First-principles data

At the DFT (r2SCAN) level, Nb₂Ge in P4/nmm, no. 129 shows a volume of 17.2 Å³/atom.

According to r2SCAN+rVV10, AuInS2 in Ibam has a volume of 23.8 Å³/atom.

According to r2SCAN+U, Ti₈Pb₈O₂₃ in Pm, no. 6 has a volume of 13.3 Å³/atom.

At the r2SCAN+rVV10 level, C₇H₈Cl₂Pt in C2/c, no. 15 shows a volume of 10.7 Å³/atom.

According to r2SCAN+rVV10, AuRhBa₄Cl₂ in P2/m, no. 10 has a volume of 34.0 Å³/atom.

According to DFT (r2SCAN), CuFe₃Sc₂ in P6₃/mmc, no. 194 has a volume of 14.7 Å³/atom.

According to DFT (r2SCAN), CuY₄SeS₂ in P2/m, no. 10 has a volume of 22.4 Å³/atom.

According to DFT (r2SCAN), Pt₆NiCo₅ in Immm, no. 71 has a volume of 13.4 Å³/atom.